Simulation summary

Be$_{6}$BN$_{4}$ [P3m1] by r2SCAN meta-GGA -> density 2.68 g/cm³, energy above competing phases 156 meV/atom, cohesive energy 5.32 eV/atom, states at Fermi level 0.03 per eV per atom
Co$_{8}$(TeO$_{4}$)(SO$_{4}$)$_{7}$ [Cmm2] by r²SCAN+U -> net moment 0.00 μB/atom
Cu$_{12}$CdZn$_{5}$Ge$_{5}$PoSe$_{24}$ [C2] by HSE06 hybrid DFT -> energy of formation -0.45 eV/atom
WFeSi [Pnma], (013)-oriented surface by r2SCAN meta-GGA -> work function 4.66 eV